DFT results

Calculations on Ca₂InO₃Cl (P4/nmm, No. 129) with r2SCAN yield a formation enthalpy of -2.50 eV per atom. Calculations on AlBrI₂ (Cm, No. 8) with rVV10 yield a formation enthalpy of -1.12 eV per atom. With HSE06, we obtain for LuH₂O₂Cl (P2₁/m, No. 11) a formation enthalpy of -2.17 eV per atom. Calculations on Ag₂CuSbTe₄ (I4̄2m, No. 121) with r2SCAN+SOC (remark: doubtful: it includes the strain energy of another functional's geometry) yield a formation enthalpy of -0.05 eV per atom. With PBEsol+D3(BJ), we obtain for Sr2IrH5 (I4mm) a formation enthalpy of -0.67 eV per atom. Calculations on SrBe₂PAs (I4mm, No. 107) with r2SCAN yield a formation enthalpy of -0.78 eV per atom. Calculations on SnIn₂GeN₄ (I4̄2m, No. 121) with LDA (remark: doubtful: it includes the strain energy of another functional's geometry) yield a formation enthalpy of -0.03 eV per atom. With vdW-DF2, we obtain for Pt₂RhCu₃ (P4/mmm, No. 123) (remark: doubtful: it includes the strain energy of another functional's geometry) a formation enthalpy of 0.08 eV per atom. Calculations on ScZrRh₂ (Fm3̄m, No. 225) with PBEsol yield a formation enthalpy of -0.88 eV per atom. Calculations on RbNaMg₂P₂ (P4mm, No. 99) with BEEF-vdW yield a formation enthalpy of -0.61 eV per atom. With PBEsol, we obtain for ScAg₂InO₄ (P3̄m1, No. 164) a formation enthalpy of -1.69 eV per atom. With r2SCAN, we obtain for Ba₂SrRuS₆ (I4/m, No. 87) a formation enthalpy of -1.40 eV per atom.